Simulation summary

## NbTiC<sub>2</sub> (Pmm2), on the lattice of WNbC2
r2SCAN meta-GGA results
remark: without LO-TO splitting
top optical phonon: 595 cm-1

## W<sub>3</sub>NbPt<sub>4</sub> (I4/mmm)
HSE12 results
remark: without LO-TO splitting
top optical phonon: 214 cm-1